Task: estimate the r2SCAN+U result for MgFe₄MoO₈ (space group P-1, No. 2).
Answer: heat of formation -1.90 eV/atom

Task: estimate the DFT (PBE) result for LiFe₃O₅ (space group Cc, No. 9).
Answer: heat of formation -1.43 eV/atom

Task: estimate the r2SCAN meta-GGA result for Ca₄CoO₅ (space group P2₁/m, No. 11).
Answer: heat of formation -2.76 eV/atom

Q: What does r2SCAN+rVV10 give for Rb₂ThBr₆ (space group Fm-3m, No. 225)?
A: The heat of formation is -2.01 eV/atom.

Task: estimate the r2SCAN+U result for Sr₂MnCrO₆ (space group Cm, No. 8).
Answer: heat of formation -2.58 eV/atom

Q: What does r2SCAN meta-GGA give for MnFeCo2B2 (space group Fmm2)?
A: The heat of formation is -0.21 eV/atom.

Q: What does r2SCAN meta-GGA give for LaCrAsO (space group P4/nmm)?
A: The heat of formation is -2.03 eV/atom.

Q: What does r2SCAN+rVV10 give for Rb₂Mo₈O₂₅ (space group C2/m, No. 12)?
A: The heat of formation is -2.12 eV/atom.

Task: estimate the r2SCAN meta-GGA result for Mn2CoSn (space group F-43m).
Answer: heat of formation -0.02 eV/atom

Task: estimate the r2SCAN+D4 result for Bi₄Ge₅Te₁₁ (space group R-3m, No. 166).
Answer: heat of formation -0.13 eV/atom

Task: estimate the r2SCAN meta-GGA result for NaLaFe₂O₆ (space group Fm-3m, No. 225).
Answer: heat of formation -2.14 eV/atom

Q: What does r2SCAN meta-GGA give for CaMgZnAs₂ (space group P2/m, No. 10)?
A: The heat of formation is -0.97 eV/atom.

Task: estimate the r2SCAN meta-GGA result for Cs2PdClF5 (space group I4mm).
Answer: heat of formation -2.19 eV/atom

Q: What does r2SCAN+rVV10 give for NaMn₂AsTe (space group I4₁md, No. 109)?
A: The heat of formation is -0.63 eV/atom.

Q: What does r2SCAN+rVV10 give for SeO2 (space group Ibam)?
A: The heat of formation is -0.73 eV/atom.
Measurements on SeO2 (P42/mbc) find a formation enthalpy of -225 kJ/mol (298 K).

Q: What does r2SCAN meta-GGA give for NaTlPdF₆ (space group P-31c, No. 163)?
A: The heat of formation is -2.03 eV/atom.